Computed values

With optB86b-vdW, we obtain for LaSbTe3 (R3m) an energy of formation of -0.77 eV/atom. Calculations on HfBeSi (P63/mmc) (spin-orbit: if heavy) with the Boltzmann equation for a metal (on r2SCAN's electron-phonon coupling, with PBEsol's spin-orbit correction) yield a phonon-limited resistivity at 300 K of 20.41 μΩ cm, a phonon-limited resistivity at 300 K along the best direction in r2SCAN, with any correction for spin-orbit coupling of 17.50 μΩ cm, a ratio of the highest to the lowest resistivity by direction in r2SCAN, with any correction for spin-orbit coupling of 1.27, a mean free path of electrons at 300 K in r2SCAN, with any correction for spin-orbit coupling of 30.3 nm, a Drude lifetime of the electrons at 300 K in r2SCAN, with any correction for spin-orbit coupling of 58.9 fs and a resistivity at 300 K of a square wire 8 nm wide in r2SCAN, with any correction for spin-orbit coupling of 65.2 μΩ cm.